Calculated properties

Calculations on the complex formed by B at the Al position and the N self-interstitial in wurtzite AlN (charge 0, spin 1/2, about Cs symmetry, nucleus: N with 1 N at 1.36 Å and 3 Al at 1.88 to 1.94 Å, 1.36 Å from the atom with the most spin) with r²SCAN on HSE06 geometries yield a ¹⁴N nuclear quadrupole coupling constant of -3.56 MHz and a N↑ − N↓ in the atom's Voronoi cell of 0.238 electrons.
Calculations on Bi at the Si position in sinoite (Si₂N₂O) (charge -2, spin 1/2, about C1 symmetry, nucleus: N with 2 Si at 1.64 Å, 2.65 Å from the atom with the most spin) with PBEsol on HSE06 geometries (remark: this charge is never the stable one; the sign means little, as η is near 1) yield a ¹⁴N nuclear quadrupole coupling constant of -1.07 MHz.
Calculations on the complex formed by C at the N position and H at an interstitial site in cubic BN (charge -1, spin 1/2, about Cs symmetry, nucleus: N with 1 H at 1.04 Å and 3 B at 1.53 Å, 2.38 Å from the atom with the most spin) with DD-PBE0 on HSE06 geometries (remark: this charge is never the stable one; the sign means little, as η is near 1) yield a ¹⁴N nuclear quadrupole coupling constant of 0.38 MHz.